Task: estimate the r2SCAN result for BeHg2Cu5Ge2Te10 in No. 5.
Answer: magnetic moment 0.00 μB per atom

Task: estimate the r2SCAN result for Ni4GaAl3 in P6/mmm.
Answer: magnetic moment 0.00 μB per atom

Task: estimate the r2SCAN result for Ti5Zn2N4 in No. 164.
Answer: magnetic moment 0.00 μB per atom

Q: What does r2SCAN give for Th2Te3F2 in No. 160?
A: The magnetic moment is 0.00 μB per atom.

Task: estimate the r2SCAN result for MnAs (manganese arsenide) in No. 194.
Answer: magnetic moment 1.98 μB per atom
Experimentally, MnAs (NiAs type, P63/mmc) has a saturation moment per atom of 1.7 μB.

Q: What does r2SCAN give for PaYAs2 in No. 166?
A: The magnetic moment is 0.00 μB per atom.

Q: What does r2SCAN give for Ni4Ir3Al4Si4 in P-43m?
A: The magnetic moment is 0.00 μB per atom.

Task: estimate the r2SCAN result for Ru4BiPb3O14 in No. 5 (remark: the magnetic order is undecided).
Answer: magnetic moment 0.00 μB per atom